According to PBEsol+DMFT, substitutional Pd on the Mg site (PdMg) in ilmenite-type magnesium metasilicate (on 1 of 8 sublattice sites) has a largest local d moment surviving at long times in the paramagnet of 1.653 Bohr magnetons and a largest instantaneous d-shell magnetic moment of 1.735 Bohr magnetons.

At the GGA-PBEsol level, C substituting for N (next to 2 Ge and 2 Si) in SnGe2Si3N8 [Imm2] (1 in 16) shows a calculated width of the largest electronic gap close to EF of 1.481 eV and a calculated HOMO-LUMO gap of 0.000 eV.

According to GGA-PBEsol, Hf₂AgLi₃Ba₄S₁₀ [No. 1] has an electron effective mass m* of 0.46 m_0.

According to PBEsol+D3, Bi₄Mg₂CaSrCs₄ [No. 121] (remark: doubtful: it includes the strain energy of another functional's geometry) has an excess enthalpy over a mechanical mixture of P4̄m2 Cs₂SrMgBi₂ and P4̄m2 Cs₂CaMgBi₂ of 0.483 meV atom⁻¹.

At the SOGGA level, substitutional Sc on the Hf site (ScHf) in intermetallic Hf₂Mn₃Ga [No. 166] (on 1 of 8 sublattice sites) shows an electronic DOS in a window of about ±0.4 eV centered on the Fermi energy of 1.064 states/eV per atom.

At the r²SCAN+D3(BJ) level, a neutral Na-on-Hg antisite defect (NaHg) in sodium mercury selenide (NaHgSe) [No. 12] (24-atom host supercell, chemical potentials taken from the elemental phases) (remark: doubtful: it includes the strain energy of another functional's geometry) shows a ΔEf of -0.23 eV.

According to r²SCAN, the (110) surface of Pb4GeTe5 [I4] (7.1 Å film) has a calculated Eg^dir of 1.475 eV.

At the r²SCAN level, a (100) slab of stannite copper cadmium germanium sulfide (10.9 Å thick) shows a ⟨dNN⟩ of 2.249 angstrom, a separation of the film's two opposite outermost atomic planes of 11.03 angstrom and a shortest interatomic distance d_min of 2.148 angstrom.

According to GGA-PBEsol, InBi₂S₄I [No. 12] has a calculated Eg of 1.44 eV.

Experimentally, bulk Bi2Se3 (tetradymite, R-3m) has a band gap of 0.27 eV (298 K). At the optB86b-vdW level, a (100) slab of Bi₂Se₃ (bismuth selenide) [No. 11] (7.2 Å thick) shows a calculated Eg of 1.10 eV.

According to GGA-PBEsol, a (0001) slab of intermetallic Ti₄In₃ [No. 176] (11.8 Å thick) has an electronic DOS in a window of about ±0.2 eV centered on the Fermi energy of 1.329 states/eV per atom.

According to HSE, Al₃Ga₃Sb₂PAs₃ [No. 8] has a mean atomic volume of 24.3 A^3/atom.

At the HSE level, intermetallic Sr₂PdCu₃Sn₄ [No. 115] shows an electronic DOS in a window of about ±0.4 eV centered on the Fermi energy of 0.368 states/eV per atom.

According to HSE, calcium yttrium lead oxide (Ca₈Y₁₅PbO₃₂) [No. 166] has a lattice constant a of 13.59 angstrom and a c lattice constant of 16.61 angstrom.

In the lab, undoped Bi2MoO6 (γ, Pca21) shows an optical gap of 2.84 eV (powder, direct-gap Kubelka-Munk plot, 16 nm crystallites, diffuse reflectance). At the r²SCAN level, substitutional Sn on the Bi site (SnBi) in bismuth molybdenum oxide (Bi₂MoO₆) [No. 136] (dopant: Sn, 12.5%) (remark: doubtful: the moment doesn't fit the electron count, so bands are partly filled on this k-mesh) shows a calculated width of the largest electronic gap close to EF of 0.877 eV and a calculated HOMO-LUMO gap of 0.000 eV.

At the TM level, substitutional F on the O site (FO) (next to 1 Ir) in barium iridium oxide (Ba₂IrO₄) [No. 139] (on 1 of 20 sublattice sites) shows an electronic DOS in a window of about ±0.4 eV centered on the Fermi energy of 0.429 states/eV per atom.

At the HSE level, the (010) surface of SnSi6C [Cm] (7.3 Å film) shows a calculated Eg^dir of 0.600 eV.

According to PET-MAD-S 1.6 (machine-learned potential), NbRb₂F₂Br₄ [No. 12] has a lowest optical phonon frequency at Γ (imaginary shown as negative) of 27.17 1/cm.

At the GGA-PBEsol level, substitutional Al on the Ga site (AlGa) in GaInAsSb [No. 31] (on 1 of 8 sublattice sites) shows a ΔE_sub of -0.19 eV.

According to r²SCAN, CoAgCs₂I₄Cl₂ [No. 12] has an excess enthalpy over a mechanical mixture of P3̄m1 Cs₂AgCoCl₆ and P3̄m1 Cs₂AgCoI₆ of 2.294 meV atom⁻¹.

At the GGA-PBEsol level, a neutral Cu vacancy (VCu) (9-fold site) in intermetallic LaCu₄Ga₆ [No. 187] (33-atom host supercell, chemical potentials taken from the elemental phases) shows a ΔEf of 0.44 eV.

At the MACE-MPA-0 (machine-learned potential) level, the (001) surface of TiPdSi [Pnma] (7.4 Å film) shows an E_surf of 2.02 J m-2.

According to GGA-PBEsol, substitutional Co on the Ag site (CoAg) (site 1 of 2) in HgAg₂GeTe₄ [No. 82] (on 1 of 8 sublattice sites) has a ΔE_sub of 0.69 eV.

At the GGA-PBEsol level, the (110) surface of Ru2Al3 [I4/mmm] (4.3 Å film) shows a work function φ of 4.70 eV.